Computed values

compound & case & method & remark & base-10 logarithm of the first-order rate constant in s⁻¹ for reaction of the adsorbed reactant at 25 °C & base-10 logarithm of the first-order rate constant in s⁻¹ for reaction of the adsorbed reactant at 250 °C & base-10 logarithm of the first-order rate constant in s⁻¹ for reaction of the adsorbed reactant at 600 °C \\
\hline
α-cristobalite SiO2(101) with 4.9 single silanols per nm² & etch step (*CH2)SiF(CH3)2 + HF(g) + H2O(g) → *CH3 + H2O(g) + SiF2(CH3)2(g) (HF breaking the last Si-C back bond, with H2O as the proton's relay), 1.63 nm² cell & transition-state theory on RPBE//r2SCAN+rVV10 & r2SCAN+rVV10 missed its lab check on barriers & -24.7 & -8.9 & -0.4 \\
NH2/NH-terminated β-Si3N4(0001) (6.0 NH2/nm², 6.0 NH/nm²) & etch step (*N)2(*NH)SiH + H2O(g) → (*N)2SiH(OH)···*NH2 (H2O adding across the Si-N back bond (to *NH)), simulation cell of 1.50 nm² & transition-state theory on r2SCAN+rVV10 & this method missed its lab check on barriers & -14.9 & -3.1 & 3.1 \\